Ca(OH)F (space group Pmn21) was studied in r²SCAN, where its conduction-band effective mass equals 0.54 m_0. Within r2SCAN+U, cubic NbVF6 (space group Fm-3m, No. 225) is found to have a conduction-band effective mass of 6.20 m_0. Within r2SCAN+rVV10, orthorhombic RbTlCu2Br4 (space group I222, No. 23) is found to have a conduction-band effective mass of 2.70 m_0. orthorhombic PrAcS3 (space group Pnma, No. 62) was studied in r2SCAN+rVV10, where its conduction-band effective mass equals 0.45 m_0. Within r²SCAN, Al17O21N3 (space group P1) is found to have a conduction-band effective mass of 0.40 m_0. Within r²SCAN, 6H-rubidium magnesium fluoride is found to have a conduction-band effective mass of 0.49 m_0. trigonal RbPbPmCl6 (space group P-31c, No. 163) was studied in r2SCAN+rVV10, where its conduction-band effective mass equals 8.10 m_0. monoclinic PbRuCl6 (space group C2/m, No. 12) was studied in r2SCAN+rVV10, where its conduction-band effective mass equals 14.00 m_0.